Simulation summary

MgZr3CN3 in Pm-3m by r²SCAN => density 6.10 g/cm³, energy above competing phases -16 meV/atom, cohesive energy 6.68 eV/atom, states at Fermi level 0.12 per eV per atom